Computed values

Within r2SCAN shifted to the HSE06 gap, Ca2(O2)F2 [C2/m] is found to have a n_∞ of 1.58, a clamped-ion dielectric permittivity ε(∞) of 2.50, a real part of the complex refractive index at 589 nm of 1.59, a Δn (long-wavelength limit) of 0.115, a Δn(589 nm) of 0.119 and an Abbe number (ν_d) of 74.
Within r2SCAN shifted to the HSE06 gap, Li2CrTi2S6 [C2/m] is found to have a n_∞ of 2.99, a clamped-ion dielectric permittivity ε(∞) of 8.95, a real part of the complex refractive index at 589 nm of 2.76, a Δn (long-wavelength limit) of 0.719, a Δn(589 nm) of 1.062 and a lowest photon energy with direct absorption coefficient α_dir ≥ 1 μm⁻¹ of 1.43 eV.
Within r2SCAN+U shifted to the HSE06 gap, orthoferrite YFeO3 is found to have a n_∞ of 2.17, a clamped-ion dielectric permittivity ε(∞) of 4.72, a real part of the complex refractive index at 589 nm of 2.25, a Δn (long-wavelength limit) of 0.047, a Δn(589 nm) of 0.054 and an Abbe number (ν_d) of 19. In the lab, it shows a size of the birefringence of 0.034 (single crystal, n_a - n_b, light along c, wavelengths 1100-1800 nm; later compensator data somewhat smaller, polarization rotation spectrum).
Within r2SCAN shifted to the HSE06 gap, KRa2IO6 [Fm-3m] is found to have a n_∞ of 1.83, a clamped-ion dielectric permittivity ε(∞) of 3.36, a real part of the complex refractive index at 589 nm of 1.86, an Abbe number (ν_d) of 51, a lowest photon energy with direct absorption coefficient α_dir ≥ 1 μm⁻¹ of 5.55 eV and a theoretical energy difference ΔE (absorption onset minus band gap) of 0.86 eV.
Within r2SCAN shifted to the HSE06 gap, SrCuScSe3 [Cmcm] is found to have a n_∞ of 2.69, a clamped-ion dielectric permittivity ε(∞) of 7.26, a real part of the complex refractive index at 589 nm of 3.01, a Δn (long-wavelength limit) of 0.151, a Δn(589 nm) of 0.198 and a lowest photon energy with direct absorption coefficient α_dir ≥ 1 μm⁻¹ of 1.90 eV.
Rb2SrCeBr8 [P2/m] was studied in r2SCAN+rVV10 shifted to the HSE06 gap, where its n_∞ equals 1.79, its clamped-ion dielectric permittivity ε(∞) equals 3.21, its real part of the complex refractive index at 589 nm equals 2.02, its Δn (long-wavelength limit) equals 0.043, its Δn(589 nm) equals 0.187 and its lowest photon energy with direct absorption coefficient α_dir ≥ 1 μm⁻¹ equals 2.04 eV.
Within r2SCAN shifted to the HSE06 gap, BiHfNbO6 [P42nm] is found to have a n_∞ of 2.31, a clamped-ion dielectric permittivity ε(∞) of 5.33, a real part of the complex refractive index at 589 nm of 2.41, a Δn (long-wavelength limit) of 0.117, a Δn(589 nm) of 0.122 and an Abbe number (ν_d) of 18.
Within r2SCAN shifted to the HSE06 gap, Sr2CuO2F2 [I4/mmm] is found to have a n_∞ of 1.89, a clamped-ion dielectric permittivity ε(∞) of 3.57, a real part of the complex refractive index at 589 nm of 1.98, a Δn (long-wavelength limit) of 0.330, a Δn(589 nm) of 0.442 and an Abbe number (ν_d) of 11.